Y3PdAg2 (P-3m1) was studied in LAK, where its density of states within about 0.2 eV of the Fermi level equals 0.626 states/eV per atom.